[PBEsol on r²SCAN geometries] an extra Zn atom in organosilicate glass (SiCOH) with two methyl groups to three Si, Fermi level at mid-gap (remark: not checked against measurements; the glass is a bond-switching model; no lower charge was tried): most stable charge state = 0.00 e
[optB88-vdW//rev-vdW-DF2] NbH3Cp2 adsorbed on Si-terminated NbSi2(10-12) (remark: the same calculation in rev-vdW-DF2 missed its lab check): adsorption energy (negative if bound) = -1.54 eV, formation energy (against Nb(s), CH4(g) and H2(g)) = 9.23 eV
[RPBE on rescaled rev-vdW-DF2 geometries] Mo incorporated at one Si lattice site in the surface plane of CoSi(100) with mixed Co–Si termination (remark: the same calculation in rev-vdW-DF2 missed its lab check on pure metals): segregation energy (from the like site 4.4 Å deep, negative if this site is favored) = -0.11 eV
[DFT (r2SCAN)] beta-Si₃N₄, P-H pair (P_Si–Hᵢ), in the q = 0 charge state (remark: such values missed their lab check): initial-state Si 2p binding-energy shift from the perfect crystal (one atom 3.2 Å from the defect's centre) = -0.29 eV, initial-state Si 2p binding-energy shift from the perfect crystal (one atom 3.3 Å from the defect's centre) = -0.30 eV, initial-state N 1s binding-energy shift from the perfect crystal (one atom 3.3 Å from the defect's centre, the lower in value of 2 sorts there) = -0.02 eV, initial-state N 1s binding-energy shift from the perfect crystal (one atom 3.3 Å from the defect's centre, the higher in value of 2 sorts there) = 0.09 eV
[DD-r²SCAN] monoclinic hafnium zirconium oxide (HfZrO₄) in Pc, monoclinic, Al-H pair (Al_Zr–Hᵢ), ordered phase of the alloy, minimum-energy defect configuration at each q (remark: not checked against measurements): lowest principal value of the elastic dipole (positive if it expands the crystal) (charge 0) = -10.6 eV, middle principal value of the elastic dipole (positive if it expands the crystal) (charge 0) = -3.8 eV, highest principal value of the elastic dipole (positive if it expands the crystal) (charge 0) = 7.2 eV
[DFT (r2SCAN)] monoclinic ZrO₂, F-F pair (F_O–Fᵢ), charge 0, on the O site with 3 Zr at 2.05 to 2.16 Å, atom: F with 1 F at 2.24 Å, 3 Zr at 2.27 to 2.44 Å and 7 O at 2.39 to 2.87 Å, part of the defect: Bader charge of F (ground state) = -0.81 e
[RPBE on r²SCAN geometries] Au in Fm-3m, Pd on Au's site at the top of the slip by 1/6[11-2] on (111) (remark: not checked against measurements): segregation energy (on the site nearest the fault plane, negative if bound) = 0.062 eV, segregation energy (on the lowest site near the fault, negative if bound) = 0.003 eV
[harmonic transition-state theory on RPBE//rev-vdW-DF2] the reaction CH2OH* → CH2* + OH* on Al/Ir-terminated IrAl(110): log10 of the forward rate constant in s⁻¹ (200 °C) = 8.5, log10 of the forward rate constant in s⁻¹ (300 °C) = 9.3, log10 of the forward rate constant in s⁻¹ (400 °C) = 9.9, log10 of the backward rate constant in s⁻¹ (300 °C, per site at unit coverages) = 7.2
[DFT (r2SCAN)] polar orthorhombic (Pca21) ZrO2 with Sr on 6.25% of the cation sites and compensating vacancies on 3.12% of the O sites, (001) film at -2% biaxial strain, one quasi-random Zr30Sr2O62 cell, single domain, axis 1 the long one and 3 along the polarization as counted from fluorite (remark: not checked against measurements; functionals disagree widely): piezoelectric constant e33 = -0.84 C/m²
[r²SCAN on r²SCAN+rVV10 geometries] non-crystalline SiBCN with 8 atom % H (represented by Si₂₈B₂₄N₅₄C₈H₁₀), one CO molecule, in the ring of 8 Si, 3 B and 11 N atoms forming one cell's bottleneck, centered 2 Å from the closest atom of the undeformed glass, with a closest contact of 2.20 Å between O and H (remark: not checked against measurements; the glass is a bond-switching model; for the intact gas, which may also react with the glass; counted from a lower form of the glass): barrier to diffusion (highest point of the easiest path through the glass, relative to the lowest site) = 1.65 eV
[DFT (PBEsol)] hexagonal intermetallic HfPdGa in P6̄2c, hexagonal, r2SCAN-relaxed structure: product ρλ of resistivity and mean free path (constant mean free path, along a) = 104 ×10⁻¹⁶ Ω m², product ρλ of resistivity and mean free path (constant mean free path, along c) = 17.4 ×10⁻¹⁶ Ω m², product ρλ of resistivity and mean free path (constant mean free path, from the conductivity's mean over directions) = 39.1 ×10⁻¹⁶ Ω m²
[DFT (r2SCAN)] Σ51 (117)[1-10] symmetric tilt grain boundary in fluorite CoSi2 (remark: may include another fault beside the boundary; a lower structure may exist; may depend on the cell's size): radius of the largest interstitial hole, to the nearest nucleus = 2.41 Å
[transition-state theory on RPBE//r²SCAN+rVV10] Ru(0001) at a terrace loading of 1.0 O/nm², etch step *RuO + *O → RuO2(g) (the Ru is an adatom, and takes O from the terrace), 1.01 nm² surface cell (remark: not checked against measurements; a higher saddle may lie on the way; a structure isn't fully relaxed; its electronic state is in doubt; the products lie above the transition state; the saddle may be that of another motion): log10 of the rate constant of crossing the barrier in s⁻¹ (25 °C) = 5.5, log10 of the rate constant of crossing the barrier in s⁻¹ (250 °C) = 9.1, log10 of the rate constant of crossing the barrier in s⁻¹ (600 °C) = 11.0
[HSE06+rVV10 on r²SCAN+rVV10 geometries] Mg adatom on a free-standing 1H-MoSe₂ monolayer containing a single top-layer Se vacancy, where the adatom comes to rest from above, 2D periodic sheet model with 80 atoms: highest filled level relative to the vacuum (on the atom's side) = -5.38 eV, lowest empty level relative to the vacuum (on the atom's side) = -3.92 eV
[LC-ωPBE-D3(BJ)/SMD//B3LYP-D4] process HF + Si(SiH₃)₄ → SiF(SiH₃)₃ + SiH₄ in the aqueous phase, solutes in molecular (undissociated) form, 1 M in pure water, implicit solvation only (remark: checked against only a few measurements; the continuum hydrates HF too weakly): Gibbs energy of reaction at 25 °C = -61.7 kJ/mol
[DFT (PBEsol)] single-layer Ga₂Se₃ with an α-In₂Se₃-type structure, at -4% biaxial strain, in a form with sixfold metals and the middle anion moved towards a lower metal, on the polar form's lattice (remark: not checked against measurements; the gap closes away from the polar form, so it's sensitive to the k-mesh): energy relative to the polar form = 40.11 meV per 5-atom cell
[HSE06-D3(BJ)//r²SCAN+rVV10] Si(100)-(2×1), with one F on each dimer atom, etch step (*Ge)SiF3 + F(g) → *Ge• + SiF4(g) (F• breaking the last Si-Ge back bond, from the Si side; once the site has reacted with 2 F2; Ge in place of two of the site's Si neighbours), 1.18 nm² cell (remark: this method missed its lab check on barriers; no saddle was found; other bonds change too; semilocal DFT tends to lower or remove radicals' barriers): overall barrier (largest rise from any state to a later one, desorption included) = 0.43 eV
[ωB97M-V//ωB97X-D3(BJ)] the gas-phase dissociation MoCl2(NMe2)⁻ → MoCl(NMe2) + Cl⁻ (remark: not checked against measurements): dissociation energy at 0 K = 2.15 eV
[r²SCAN molecular dynamics] clean AlN(101̄0), recoil ejection of N from the surface, kick 50° from the outward normal at a random open azimuth to the N atom, which has 3 N-Al bonds to the surface and is outermost, 0.93 nm² cell at 0 K, one trajectory after a recoil of 10.58 eV: kinetic energy of the N along the normal (at 7.17 fs) = 4.00 eV, kinetic energy of the N along the normal (at 14.41 fs) = 2.69 eV, kinetic energy of the N along the normal (at 24.37 fs) = 1.67 eV, kinetic energy of the N along the normal (at 34.81 fs) = 1.15 eV, kinetic energy of the N along the normal (at 49.42 fs) = 0.74 eV, kinetic energy of the N along the normal (at 66.58 fs) = 0.49 eV
[ωB97M-V//PBE0-D3(BJ)] gas-phase reaction CuI → Cu + I: bond dissociation enthalpy at 298 K = 269.5 kJ/mol, Gibbs energy of reaction at 298 K and 1 bar = 242 kJ/mol, Gibbs energy of reaction at 500 K and 1 bar = 223 kJ/mol, Gibbs energy of reaction at 700 K and 1 bar = 204 kJ/mol
[DFT (r2SCAN)] Cl-segregated Mo(110)/3C-SiC(111) coincidence interface, Si-terminated, lowest-energy site, one solute atom per 0.84 nm², 6:5 surface unit cell match, twist angle 19.5°, SiC strain 2.3% and 0.2% (remark: an idealized interface, with no sites tried inside the SiC): shortest Cl-Mo distance from the solute = 2.43 Å, shortest Cl-Si distance from the solute = 2.84 Å, shortest Cl-C distance from the solute = 3.11 Å, Bader charge of the Cl solute = -0.76 e, Hirshfeld magnetic moment of the Cl solute = 0.00 μB, Voronoi volume of the Cl solute = 17.2 Å³
[a mean-field microkinetic model on optB88-vdW//rev-vdW-DF2 (worse than guessing on published processes)] three-step thermal ALD of Mo on the Mo(110) surface with sequential MoCl₅, HI and H₂ exposures, doses: 10 Pa for 2 s then 100 Pa for 10 s then 100 Pa for 10 s, with 5 s purges (remark: this model missed its lab check): lowest temperature of the ALD window (scanned from 50 to 400 °C) = 300 °C, highest temperature of the ALD window (scanned from 50 to 400 °C) = 400 °C
[rev-vdW-DF2] CH₃CH₂CH₂C(ads) → CH₃CH₂CHC(ads) + H(ads) on Al-terminated γ-TiAl(110): C-H distance in the transition state (breaking bond) = 1.55 Å, magnitude of the transition state's imaginary frequency (rigid slab) = 994 cm-1, net Bader charge on the adsorbate in the transition state = -2.09 e, zero-point correction to the forward barrier = -0.16 eV
[DFT (r2SCAN)] H at an interstitial site in a-In₂O₃, q = -1, H–In = 1.85 Å, nearest O at 2.69 Å from H (remark: a learned potential made the glass; this method's wavenumbers just missed their lab check): highest harmonic wavenumber of H = 1366 cm-1, Bader charge of H = -0.47 e